crystal & symmetry & theory & result & observed \\
\hline
Ag2 Ba1 S4 Sn1 & I222 & PBE0@PBE & computed E_g 2.08 eV & band gap 1.88 eV (orthorhombic, single crystal) \\
La2FeAlO6 & Fm-3m & PBE & highest spin magnetic moment among all atomic sites 4.015 μB & - \\